Task: estimate the r²SCAN result for Mg on Hf's site in Hf [P63/mmc] (remark: not checked against measurements).
Answer: dissolution energy of Mg, referenced to bulk Mg 0.29 eV

Task: estimate the RPBE on rescaled r2SCAN geometries result for the V_Al–S complex in trigonal Ni2Al3 [P-3m1, trigonal] (the lowest of the inequivalent Al sites, S next to 5 Ni and 6 Al, including the vacancy's formation, S taken from H2S with release of H2, removed Al referred to the pure element) (remark: not checked against measurements).
Answer: energy of solution ΔE_sol (ZPE not included) 1.92 eV and E_sol incl. r2SCAN ZPE 1.83 eV